{"compound": "Sn4S3Se2Te3", "space_group": "P3m1", "system": "neutral Sn vacancy (site 2 of 4), 36-atom cell", "method": "r2SCAN+D3(BJ)", "density of states within about 0.4 eV of the Fermi level [states/eV per atom]": 0.164}
{"compound": "6H-BaRuO3", "space_group": "P63/mmc", "system": "Cl substituting for O (site 1 of 2), 1 in 18", "method": "HSE03", "remark": "doubtful: the cell isn't fully relaxed", "density of states within about 0.4 eV of the Fermi level [states/eV per atom]": 0.393}